Computed values

Q: What does r2SCAN give for substitutional titanium on the silicon site adjacent to substitutional magnesium on the silicon site (TiSi–MgSi) in 4H-carborundum (4H polytype, charge -2, C1 symmetry, atom: the defect's Mg, with 4 C as neighbours)?
A: The single-atom (Einstein) wavenumber (stiffest axis, with all other atoms held) is 411 cm-1, the single-atom (Einstein) wavenumber (middle axis, with all other atoms held) is 402 cm-1 and the single-atom (Einstein) wavenumber (softest axis, with all other atoms held) is 387 cm-1.